First-principles data

Formula  Symmetry  Method  Result
CrW5Ta  Fmm2  GAM  formation energy per atom 0.06 eV/atom
FeLa2BaO6  R-3  MACE-MPA-0 (machine-learned potential)  elastic constant C44 11.47 GPa; Poisson's ratio (Hill) 0.314; polycrystalline longitudinal elastic wave velocity v_l 4.014 km s⁻¹; transverse elastic wave velocity in the polycrystal 2.090 km s⁻¹; Debye temperature from elastic constants 272.1 K